Within r2SCAN meta-GGA, an interstitial iron atom (Fe_i) in α-AlF3 (remark: this charge state isn't settled) is found to have a d_NN(Fe–F) at q = +2 of 2.02 Å, a d_NN(Fe–F) at q = +1 of 2.12 Å and a d_NN(Fe–F) at q = -1 of 2.01 Å.